Simulation summary

At the DFT-HSE06 level, chalcopyrite ZnSnP<sub>2</sub> in I-42d, #122 (uniaxial strain ε = +0.8% along [001]) shows a mean transverse strain ε<sub>trans</sub> of -0.261 %.

At the DFT-HSE06 level, CoCuPt8 in Cmmm (remark: doubtful) shows an E<sub>form</sub> of -0.18 eV atom⁻¹.

According to DFT-HSE06, tetragonal Ta<sub>2</sub>SbAsO<sub>10</sub> in P-4, #81 has a calculated E<sub>g</sub> of 4.32 eV.

According to DFT-PBEsol, monoclinic SrPdO<sub>3</sub> in C2/m, #12 ((010)-plane biaxial strain: -1%) has a static relative permittivity of 16.4.